* gas-phase metathesis NbBr<sub>5</sub> + Al(N(CH<sub>3</sub>)<sub>2</sub>)3 → Nb(N(CH<sub>3</sub>)<sub>2</sub>)Br<sub>4</sub> + Al(N(CH<sub>3</sub>)<sub>2</sub>)2Br: r2SCAN-D4//ωB97X-D3(BJ) (remark: not checked against measurements) 298 K enthalpy of the transition structure for elementary step 2 of 2 on the singlet PES relative to infinitely separated reactants -89.2 kJ/mol
* ligand redistribution Rh(CH<sub>2</sub>CHCH<sub>2</sub>)(CO)<sub>2</sub>(g) + GeH<sub>4</sub>(g) → RhH(CO)<sub>2</sub>(g) + GeH<sub>3</sub>CH<sub>2</sub>CHCH<sub>2</sub>(g): r2SCAN-D4//ωB97X-D3(BJ) (remark: not checked against measurements) 298 K enthalpy of the transition structure for elementary step 2 of 2 on the singlet PES relative to infinitely separated reactants 55.3 kJ/mol
* the gas-phase abstraction RhCl3 + GeH3 → RhCl2 + GeH3Cl: PBE0-D3(BJ)//ωB97X-D3(BJ) (remark: the same calculation in ωB97M-V missed its lab check on activation energies; a ground state's spin is unsure) transition-state enthalpy at 298 K relative to the separated reactants, doublet path, step 1 of 2 -223.4 kJ/mol
* the gas-phase ligand exchange Ir(acac)(cod) + TiCl4 → Ir(cod)Cl + Ti(acac)Cl3, acac: acetylacetonate, cod: 1,5-cyclooctadiene: PBE0-D3(BJ)//ωB97X-D3(BJ) (remark: not checked against measurements) 298 K enthalpy of the transition structure for elementary step 2 of 2 on the singlet PES relative to infinitely separated reactants -0.8 kJ/mol